Computed values

formula  symmetry  system  functional  shortest chlorine-iridium distance [angstrom]  shortest chlorine-oxygen distance [angstrom]
iridium dioxide (IrO2)  P4_2/mnm  Cl interstitial defect (Cl_i), another low site, Cl takes a site of O and pushes that atom out, Cl next to 3 Ir and 5 O, host O displaced off the lattice sites, 0.38 Å from the nearest ideal O site  DFT (r2SCAN)  2.18  2.61